Simulation summary

PBE0-D3(BJ) run on gas-phase reaction Ti(tBu)Cl3 → TiCl3 + tBu finished: Ti-C bond distance to the departing ligand in the reactant complex = 2.042 Å, cumulative Wiberg-Mayer bond order of the leaving ligand to the remaining fragment = 0.85, k_rel (relaxed force constant) of the bond undergoing dissociation = 189 N/m, QTAIM charge of the leaving ligand in the reactant = -0.24 e, electronic dissociation energy with fragments kept at their geometries in the reactant = 231 kJ/mol
PBE0-D3(BJ) run on the gas-phase reaction Ti(tBu)(OMe)3 → Ti(OMe)3 + tBu finished: Ti-C bond distance to the departing ligand in the reactant complex = 2.094 Å, cumulative Wiberg-Mayer bond order of the leaving ligand to the remaining fragment = 0.78, k_rel (relaxed force constant) of the bond undergoing dissociation = 183 N/m, QTAIM charge of the leaving ligand in the reactant = -0.40 e, electronic dissociation energy with fragments kept at their geometries in the reactant = 250 kJ/mol
PBE0-D3(BJ) run on gas-phase reaction Ti(C5Me5)Et3 → Ti(C5Me5)Et2 + Et finished: Ti-C bond distance to the departing ligand in the reactant complex = 2.105 Å, cumulative Wiberg-Mayer bond order of the leaving ligand to the remaining fragment = 0.79, k_rel (relaxed force constant) of the bond undergoing dissociation = 168 N/m, QTAIM charge of the leaving ligand in the reactant = -0.49 e, electronic dissociation energy with fragments kept at their geometries in the reactant = 284 kJ/mol
PBE0-D3(BJ) run on gas-phase reaction TiCp2Et2 → TiCp2Et + Et finished: Ti-C bond distance to the departing ligand in the reactant complex = 2.168 Å, cumulative Wiberg-Mayer bond order of the leaving ligand to the remaining fragment = 0.78, k_rel (relaxed force constant) of the bond undergoing dissociation = 141 N/m, QTAIM charge of the leaving ligand in the reactant = -0.46 e, electronic dissociation energy with fragments kept at their geometries in the reactant = 230 kJ/mol
PBE0-D3(BJ) run on gas-phase reaction TiMe → Ti + Me finished: Ti-C bond distance to the departing ligand in the reactant complex = 2.107 Å, cumulative Wiberg-Mayer bond order of the leaving ligand to the remaining fragment = 0.84, k_rel (relaxed force constant) of the bond undergoing dissociation = 167 N/m, QTAIM charge of the leaving ligand in the reactant = -0.60 e, electronic dissociation energy with fragments kept at their geometries in the reactant = 287 kJ/mol
PBE0-D3(BJ) run on gas-phase reaction Ti(nBu)(NMe2)3 → Ti(NMe2)3 + nBu finished: Ti-C bond distance to the departing ligand in the reactant complex = 2.117 Å, cumulative Wiberg-Mayer bond order of the leaving ligand to the remaining fragment = 0.76, k_rel (relaxed force constant) of the bond undergoing dissociation = 168 N/m, QTAIM charge of the leaving ligand in the reactant = -0.53 e, electronic dissociation energy with fragments kept at their geometries in the reactant = 314 kJ/mol
PBE0-D3(BJ) run on gas-phase reaction TiF4(C2H4) → TiF4 + C2H4 (remark: a ligand is only loosely held) finished: Ti-C bond distance to the departing ligand in the reactant complex = 3.162 Å, cumulative Wiberg-Mayer bond order of the leaving ligand to the remaining fragment = 0.10, QTAIM charge of the leaving ligand in the reactant = 0.04 e, electronic dissociation energy with fragments kept at their geometries in the reactant = 28 kJ/mol